First-principles data

Compound & Space group & Case & experimental value & Theory & Remark & Result \\
\hline
alpha-Al2O3 & R-3c & Si-on-Al substitution, charge state -1 & - & GGA-PBEsol & rough, as a distortion around the defect is nearly unstable & Si–O stretching force constant for the nearest O atom 0.7 eV/Å²; Si–O stretching force constant for the 2nd nearest O atom 0.6 eV/Å²; Si–O stretching force constant for the 3rd nearest O atom 0.2 eV/Å²; k_stretch(Si–O) for the 4th nearest O 0.1 eV/Å²; radial spring constant between silicon and the 5th to 6th closest oxygen atoms 0.4 eV/Å² \\
amorphous In-Ga oxide (In:Ga = 1:1) & - & O atom (neighbours Ga at 1.86 Å (which has 5 O), Ga at 1.88 Å (6 O), In at 2.07 Å (4 O); 3.52 Å from the defect) at an O vacancy (charge 0; the missing O was bonded to 1 In and 3 Ga; nearest metals In at 1.5 Å, Ga at 1.6 Å, Ga at 2.7 Å, Ga at 2.7 Å and Ga at 3.1 Å) & - & HSE06 on r2SCAN geometries & such values missed their lab check; a learned potential made the glass; includes a lasting rearrangement of the glass & ¹⁷O quadrupolar coupling constant C_Q 4.43 MHz; electric field gradient asymmetry parameter 0.34 \\
clean Mo(110) surface & - & N atom (bonded to 2 C and Hf, and to Mo of the surface; one of 3 alike) of intact adsorbed HfCp(NMe2)3, at a coverage of 0.89/nm² & - & PBEsol ΔSCF on r2SCAN+rVV10 geometries & not checked against measurements & N 1s core-electron binding energy shift (ΔCEBE) from N attached to 2 C and one Hf in gaseous CpHf[N(CH3)2]3, with the surface's pre-adsorption work function φ added 0.60 eV \\
gas-phase reaction TiH4 → TiH3 + H & - & - & - & r2SCAN-D4//PBE0-D3(BJ) & not checked against measurements & ΔH_diss(298 K) of the bond 241.4 kJ mol⁻¹ \\
gas-phase dissociative ionization e⁻ + WO(OMe)2 → WO(OMe)⁺ + OCH3 + 2 e⁻ & - & - & - & CCSD(T)//ωB97X-D3(BJ) & not checked against measurements; a ground state's spin is unsure & thermodynamic threshold energy at 0 K 12.71 eV \\
HfB2 & P6/mmm & Ru diffusion via vacancies, substitutional on the Hf site, paired with V_Hf & - & PBEsol on r2SCAN geometries & the same calculation in r2SCAN missed its lab check; may not be converged with the cell's size; a lower path may be missing & activation energy of diffusion at a fixed vacancy concentration 5.03 eV \\
amorphous SiO2 with an OH density of 4.1 per nm², holding the product of O-H* + MoOCl4 → O-MoOCl3* + HCl & - & reaction MoOCl3* + H2 → MoHCl3(OH)*, 1.45 nm² of surface per supercell & - & rev-vdW-DF2//r2SCAN+rVV10 & not checked against measurements; one patch of a glass that a learned potential made; the slab has a lower form & ΔE‡ (from the adsorbed state) 2.19 eV; ETS relative to the separated reactants 2.17 eV; final-state energy with products adsorbed, relative to reactants at infinite separation 1.14 eV \\
HN(CH3)2 on the Al-terminated (110) surface of Al3Ti & - & - & - & optB88-vdW//rev-vdW-DF2 & the same calculation in rev-vdW-DF2 missed its lab check & E_ads (negative if bound) -1.17 eV; E_form (ref. CH4(g), NH3(g), H2(g)) 0.71 eV \\
Ir(CH2CHCH2)(ad) + O(ad) → Ir(ad) + CH2CH(CH2)O(ad) on Ir(211) & - & - & - & rev-vdW-DF2 & this method missed its lab check; the saddle is only one stage's, and another may be higher; DFT didn't follow the whole path & energy barrier measured from the isolated adsorbed reactants 2.46 eV \\
LuNi4Sn & F-43m & at the r2SCAN equilibrium geometry & - & LAK + Boltzmann transport with a constant mean free path & the same calculation in r2SCAN missed its lab check & ordinary Hall effect (OHE) coefficient at 295 K (weak field, negative for electrons) 1.77 ×10⁻¹⁰ m³/C \\
gaseous [(ZnF2)2]⁺ & - & doublet, rearranged, cation of: zinc difluoride dimer & - & ωB97X-D3(BJ) & - & interatomic distance d(Zn-Zn) 3.723 Å; minimum Zn-F distance 1.714 Å \\
free-standing (-111) slab of monoclinic (P21/c) ZrO2 with 4 cation layers & - & clean slab & - & one-shot HSE06 on r2SCAN+rVV10 orbitals and geometries & not checked against measurements; the k-mesh can miss a band edge & mean ionization potential (IP) of the top and bottom surfaces 7.59 eV; electron affinity E_vac − EC (avg. of both sides) 2.43 eV; computed electronic band gap (counting any surface states) 5.16 eV \\
β-Ga2O3 & C2/m & Na at an interstitial site & - & HSE & - & dNN(Na–O) at q = +1 1.96 Å \\
the gas-phase dissociative ionization e⁻ + BOI → BO⁺ + I + 2 e⁻ & - & - & - & ωB97M-V//ωB97X-D3(BJ) & not checked against measurements & thermodynamic threshold energy at 0 K 16.60 eV \\
RuAl & Pm-3m & - & formation enthalpy -120 kJ/mol, or -0.64 eV/atom & RPBE on rescaled r2SCAN geometries & - & formation energy from the elements -0.64 eV atom⁻¹ \\
bare W(110) & - & ordered monolayer of the carboxylic acid C12H24O3 (R-COOH → RCOO* + ½ H2, R = 11-hydroxyundecyl), 3.54 molecules per nm², 1 per cell & - & rev-vdW-DF2 & not checked against measurements & φ (uncoated substrate) 5.07 eV \\
gas-phase dissociative electron attachment e⁻ + c-C4HF7 → c-C4F7 + H⁻ & - & parent molecule: heptafluorocyclobutane & - & PBE0-D3(BJ)//ωB97X-D3(BJ) & not checked against measurements & thermodynamic threshold energy at 0 K 3.41 eV \\
clean Cu(111) surface & - & reaction PhNMe2 → C8H10N* + H* (by C-H scission; PhNMe2 = N,N-dimethylaniline), 0.88 nm² of surface per supercell & - & r2SCAN+rVV10 & - & Bader partial charge on the reacting C atom in the transition-state structure 0.45 e; Bader partial charge on the reacting H atom in the transition-state structure -0.23 e \\
an O vacancy in amorphous InGaZnO4 of low density (4.75 g/cm³) & - & mean over sites & - & HISS & a learned potential made the glass; not checked against measurements & lowest vacancy hopping barrier for a single hop in the +2 charge state 0.72 eV \\
the gas-phase reaction Si(nPr)4 → Si(nPr)3 + nPr & - & - & - & ωB97M-V//PBE0-D3(BJ) & - & ΔH_diss(298 K) of the bond 379.4 kJ mol⁻¹; Gibbs free energy of reaction at 298 K and 1 bar 316 kJ mol⁻¹; Gibbs free energy of reaction at 500 K and 1 bar 270 kJ mol⁻¹; Gibbs free energy of reaction at 700 K and 1 bar 225 kJ mol⁻¹ \\
Ga-doped Si (Fd-3m, 7.7×10²⁰ cm⁻³, 1.56 at.% substitutional Ga) & - & non-SOC calculation, ordered array of neutral impurities, host at its undoped r2SCAN lattice constants & - & HSE06 on r2SCAN geometries & not checked against measurements & rigid-band EV − EF of the undoped host at the same hole density 0.254 eV; density of states at the Fermi energy for a rigid-band model of the pristine host with equal hole density 4.7e+21 per eV per cm³ \\
YAl2Ge2 & P-3m1 & r2SCAN structure & - & LAK & - & resistivity–mean free path product for transport along a, constant-λ approximation 12.9 ×10⁻¹⁶ Ω m²; resistivity–mean free path product for transport along c, constant-λ approximation 95.2 ×10⁻¹⁶ Ω m²; constant-mean-free-path ρλ (harmonic mean over the three principal axes) 18.1 ×10⁻¹⁶ Ω m² \\
bond scission of adsorbed CHNHC that gives CHNC* and H* on ruthenium (10-11) & - & - & - & harmonic transition-state theory on RPBE//rev-vdW-DF2 & - & log10 kf(200 °C) in s⁻¹ 3.4; log10 kf(300 °C) in s⁻¹ 5.2; log10 kf(400 °C) in s⁻¹ 6.4; common logarithm of the rate constant of the back reaction in s⁻¹ per site, at 300 °C and unit coverages 3.4 \\
the reaction SiCl3N(CH3)2* → N(CH3)2* + SiCl3* on Si-terminated C49-TiSi2(021) (axes a < c < b) & - & - & - & RPBE//rev-vdW-DF2 & only an estimate, as no saddle converged & apparent activation barrier, referenced to the gas-phase reactant 2.18 eV \\